## caesium arsenate [Imm2]
MACE-MPA-0+D3(BJ) (machine-learned potential) results
remark: without LO-TO splitting
highest phonon wavenumber at q = 0 (without LO–TO splitting): 753 cm-1

## P$_{2}$WO$_{6}$ [C2/m]
GGA-PBEsol results
average volume per atom: 14.1 Å³ per atom

## Ti$_{2}$Rh$_{2}$Co$_{2}$ZnAl [P-4m2], ordering with P-4m2 symmetry, 100% of pairs unlike
GGA-PBEsol results
average volume per atom: 12.8 Å³ per atom

## NbWPd$_{8}$ [P4/m]
optB88-vdW results
remark: doubtful: it includes the strain energy of another functional's geometry
ΔE$_{f}$: -0.23 eV/atom

## Pt$_{2}$F$_{5}$ [C2/c]
GGA-PBEsol results
remark: doubtful
ΔE$_{f}$: -0.87 eV/atom

## MgAg$_{2}$MnO$_{4}$ [P2/m], biaxially strained by -2.25% in the (001) plane
PBEsol+SOC results
maximum local spin moment: 2.702 μ_B
max. abs. orbital moment on a single atom: 0.018 μ_B

## Ru3Pd3Al5Ge [Cmm2]
PET-OMAD-S (machine-learned potential) results
ΔE$_{f}$: -0.77 eV/atom

## CoNi$_{5}$ [P-62m]
GGA-PBEsol results
DOS near E$_{F}$ (about ±0.2 eV): 1.509 states/eV per atom
degree of spin polarisation around E$_{F}$: -79.40 %
maximum local spin moment: 1.782 μ_B
spin-orbit-induced magnetic anisotropy energy (positive for an easy axis): -0.003 meV per atom
volumetric magnetocrystalline anisotropy K$_{mc}$ (positive for easy axis, negative for easy plane): -0.049 MJ/m³
atomic orbital magnetic moment (most magnetic element): 0.072 μ_B